First-principles data

formula  system  theory  remark  result
slab model of the monoclinic ZrO2 (-111) surface (P21/c, free-standing, 6 cation layers)  bare, defects per 44 Å²: 1 Mg on Zr and 1 V_O, dopant position: cation layer 2 (surface = 1)  r2SCAN+rVV10  not checked against measurements; includes a move of the O vacancy to the surface  mean change on doping in the bond vectors of cation layer 1 (counted from the face near the dopants) 0.81 Å; mean change on doping in the bond vectors of cation layer 2 (counted from the face near the dopants) 0.34 Å; mean change on doping in the bond vectors of cation layer 3 (counted from the face near the dopants) 0.15 Å; mean change on doping in the bond vectors of cation layer 4 (counted from the face near the dopants) 0.08 Å; mean change on doping in the bond vectors of cation layer 5 (counted from the face near the dopants) 0.04 Å; mean change on doping in the bond vectors of cation layer 6 (counted from the face near the dopants) 0.03 Å
pristine W(110)  intact adsorbed Si(OEt)4, areal coverage of 0.88 per square nanometer  r2SCAN on r2SCAN+rVV10 geometries  partly dissociated, with a bond stretched by over 18%; at best metastable, as a reacted form is lower  work function with the adsorbate 3.32 eV